compound, space group, case, functional, remark, result
wurtzite GaN, -, "F–Li complex (F_N–Li_Ga), charge +1, spin 1/2, about Cs symmetry, nucleus: N with 4 Ga at 1.95 to 1.96 Å, 3.0 Å from the atom with the most spin, mean of 2 alike", r2SCAN on HSE06 geometries, in a test radical the isotropic part was over 25% off the all-electron value, isotropic hyperfine parameter A_iso of ¹⁴N 4.41 MHz; nitrogen-14 anisotropic hyperfine parameter (A∥ − a)/2 2.83 MHz
wurtzite AlN, P63mc, "Li on Al's site next to a vacancy of N, charge 0, spin 1/2, about Cs symmetry, nucleus: N with 4 Al at 1.85 to 1.91 Å, 1.85 Å from the atom with the most spin, mean of 2 alike, the higher in isotropic coupling's size of 2 such", DD-PBE0 on HSE06 geometries, -, isotropic hyperfine parameter A_iso of ¹⁴N 6.32 MHz; nitrogen-14 anisotropic hyperfine parameter (A∥ − a)/2 1.58 MHz; ¹⁴N nuclear quadrupole coupling constant 0.33 MHz; spin density integrated over the atom's Voronoi cell 0.032 electrons
β-Si3N4, -, "Pd replacing Si (Pd_Si), charge -3, spin 1/2, about C1 symmetry, nucleus: N with 2 Si at 1.63 to 1.65 Å and 1 Pd at 2.01 Å, 2.01 Å from the atom with the most spin", HSE06, -, isotropic hyperfine parameter A_iso of ¹⁴N 7.66 MHz; nitrogen-14 anisotropic hyperfine parameter (A∥ − a)/2 2.14 MHz; ¹⁴N nuclear quadrupole coupling constant -1.61 MHz; electric field gradient asymmetry parameter 0.36; spin density integrated over the atom's Voronoi cell 0.043 electrons; net s-electron spin within the atom's projector augmented-wave sphere 0.003 electrons
h-BN, P63/mmc, "B on N's site next to Si on B's site, at the measured lattice, charge 0, spin 1/2, about Cs symmetry, nucleus: N with 2 B at 1.43 to 1.45 Å and 1 Si at 1.66 Å, 3.01 Å from the atom with the most spin, mean of 2 alike", r2SCAN on HSE06 geometries, in a test radical the isotropic part was over 25% off the all-electron value, isotropic hyperfine parameter A_iso of ¹⁴N 1.04 MHz; nitrogen-14 anisotropic hyperfine parameter (A∥ − a)/2 0.87 MHz
c-In2O3, -, "N–Ti complex (N_O–Ti_In), charge +3, spin 1/2, on the In site with 6 O at a mean 2.19 Å, about C1 symmetry, nucleus: N with 1 O at 1.34 Å, 1 Ti at 1.97 Å and 1 In at 2.52 Å, part of the defect and with the most spin", PBEsol on HSE06 geometries, -, isotropic hyperfine parameter A_iso of ¹⁴N 13.9 MHz; nitrogen-14 anisotropic hyperfine parameter (A∥ − a)/2 27.8 MHz; ¹⁴N nuclear quadrupole coupling constant -5.11 MHz; spin density integrated over the atom's Voronoi cell 0.568 electrons
ferroelectric orthorhombic HfO2, -, "N–N complex (N_O–N_O), charge +3, spin 1/2, on the O site with 3 Hf at a mean 2.10 Å and the O site with 4 Hf at a mean 2.18 Å, about C1 symmetry, nucleus: N with 1 N at 1.17 Å and 3 Hf at 2.24 to 2.70 Å, part of the defect and with the most spin", PBEsol on HSE06 geometries, the electron may be partly the host's own, isotropic hyperfine parameter A_iso of ¹⁴N 3.49 MHz; nitrogen-14 anisotropic hyperfine parameter (A∥ − a)/2 21.8 MHz; ¹⁴N nuclear quadrupole coupling constant 3.19 MHz; spin density integrated over the atom's Voronoi cell 0.414 electrons
sinoite (Si2N2O), -, "C–C complex (C_N–C_N), charge -1, spin 1/2, about C1 symmetry, nucleus: N with 3 Si at 1.71 to 1.75 Å, 5.53 Å from the atom with the most spin", DD-PBE0 on HSE06 geometries, -, isotropic hyperfine parameter A_iso of ¹⁴N 4.53 MHz; nitrogen-14 anisotropic hyperfine parameter (A∥ − a)/2 0.56 MHz; ¹⁴N nuclear quadrupole coupling constant -2.25 MHz; spin density integrated over the atom's Voronoi cell 0.011 electrons
rutile GeO2, P42/mnm, "N on O's site next to Si on Ge's site, charge 0, spin 1/2, about C2v symmetry, nucleus: N with 1 Si at 1.89 Å and 2 Ge at 1.93 Å, part of the defect and with the most spin", HSE06, -, isotropic hyperfine parameter A_iso of ¹⁴N 33.9 MHz; nitrogen-14 anisotropic hyperfine parameter (A∥ − a)/2 42.2 MHz; ¹⁴N nuclear quadrupole coupling constant 3.91 MHz; electric field gradient asymmetry parameter 0.04; spin density integrated over the atom's Voronoi cell 0.894 electrons; net s-electron spin within the atom's projector augmented-wave sphere 0.024 electrons
α-Al2O3, -, "N–Zn complex (N_O–Zn_Al), charge 0, spin 1, about C1 symmetry, nucleus: N with 3 Al at 1.90 to 2.23 Å and 1 Zn at 2.28 Å, part of the defect and with the most spin", HSE06, -, isotropic hyperfine parameter A_iso of ¹⁴N 15.2 MHz; nitrogen-14 anisotropic hyperfine parameter (A∥ − a)/2 -19.8 MHz; ¹⁴N nuclear quadrupole coupling constant -6.21 MHz; electric field gradient asymmetry parameter 0.09; spin density integrated over the atom's Voronoi cell 1.553 electrons; net s-electron spin within the atom's projector augmented-wave sphere 0.032 electrons